r²SCAN run on La₂Hg₅Sn₃ in Cmmm finished: magnetic moment = 0.00 μB per atom
PBEsol run on LaPt₃Be₂ in P6/mmm finished: magnetic moment = 0.00 μB per atom
r²SCAN run on Mn₂Fe₇Si₃ in P3̄m1 finished: magnetic moment = 0.00 μB per atom
r²SCAN+U run on FeAl₈(AsO₄)₉ in C2 (remark: the magnetic order is undecided) finished: magnetic moment = 0.09 μB per atom
r²SCAN+rVV10 run on In₈SeS₅Cl₆ in Cm finished: magnetic moment = 0.00 μB per atom
r²SCAN+rVV10 run on Na₄W₁₁Si₁₈ in I4/mmm (remark: the magnetic order is undecided) finished: magnetic moment = 0.03 μB per atom
r²SCAN+U run on CePt₂O₄ in I4₁/a (remark: the magnetic order is undecided) finished: magnetic moment = 0.08 μB per atom
r²SCAN run on KTlBa₅Nb₈O₂₆ in P4/mmm finished: magnetic moment = 0.00 μB per atom
HSE06+D3 run on W₄H(N₂)(N₃)₂₃ in P1 finished: magnetic moment = 0.00 μB per atom
r²SCAN run on Sm₂Ni₂Si₂I in I4/mmm (remark: 4f moments left out) finished: magnetic moment = 0.00 μB per atom
r²SCAN+D4 run on Ti₂Nb₄N₃Cl₅F in Cm finished: magnetic moment = 0.00 μB per atom
r²SCAN+rVV10 run on RbK₂Sc₉Te₁₂ in P3̄1m finished: magnetic moment = 0.00 μB per atom